Formula; Space group; Functional; Result
Ba3Zr2O7; I4/mmm; r2SCAN+rVV10; bulk modulus 135 GPa
SnAsTe3; R3m; optB86b-vdW; net magnetization 0.00 μB per atom